Calculated properties

formula  system  method  result
second intermediate in the aqueous cleavage of the Si-Ge bond of SiH-Ge at a corner of a ten-atom cage cut from silicon and capped with H, as on a (111) face, with Si elsewhere (a cluster model of SiGe) by F⁻  3 further explicit waters, etchant at 1 mol/L, associative path; at this point: with the bond broken and a new group on the center  B3LYP-D4/C-PCM  Si–Ge distance to the leaving group 3.541 Å; new-bond length d(Si–F) 1.697 Å; bond angle between the newly attached and departing groups 167 deg
aqueous species Si(OH)3–Ge(GeH3)3  before any attack on the bond shown by the dash  B3LYP-D4/C-PCM  Si–Ge distance to the leaving group 2.380 Å